{"formula": "PtNi2Si4", "sg": "R-3m", "xc": "DFT-LDA", "remark": "doubtful: it includes the strain energy of another functional's geometry", "formation energy [eV per atom]": -0.54}
{"formula": "Sn4P7N", "sg": "R3", "xc": "WC", "remark": "doubtful: it includes the strain energy of another functional's geometry", "formation energy [eV per atom]": 0.03}
{"formula": "Sc3Pd2PtSn3", "sg": "P-6", "xc": "PET-OMAD-S (machine-learned potential)", "formation energy [eV per atom]": -0.97}
{"formula": "HfZrBi", "sg": "I4mm", "xc": "r2SCAN+SOC", "remark": "doubtful: it includes the strain energy of another functional's geometry", "formation energy [eV per atom]": -0.23}